[rev-vdW-DF2] Al/Ir-terminated IrAl(110) with adsorbed AlFI (remark: some starts fell apart, so it may be short-lived): shortest bond from adsorbate Al to surface Ir = 2.35 Å, shortest bond from adsorbate Al to surface Al = 3.08 Å, shortest bond from adsorbate I to surface Ir = 2.77 Å, Al-F bond length within the adsorbate = 1.66 Å, Al-I bond length within the adsorbate = 2.80 Å
[rev-vdW-DF2] AlCl3 adsorbed on the clean Ir(111) surface, intact molecule, surface coverage 0.98 nm^-2: shortest bond from adsorbate Al to surface Ir = 2.45 Å